Computed values

r²SCAN+rVV10 run on hydrogenated amorphous SiCN with 39 atomic percent hydrogen (simulated as Si36N22C28H54), reaction Si-H + NH3 → Si-NH2 + H2 of one molecule with one Si-H bond, one site selected as typical, initial bond length 1.49 Å, attacked Si linked to 1 H and 3 C, leaving-group H to 1 Si (remark: the glass is a bond-switching model) finished: theoretical HOMO–LUMO gap at Γ of the initial molecule-free cell = 3.89 eV, theoretical supercell band gap at Γ with the unreacted molecule nearby = 3.87 eV, theoretical Eg(Γ) at the transition state = 3.67 eV, theoretical product-state energy gap of the cell at the Gamma point = 3.88 eV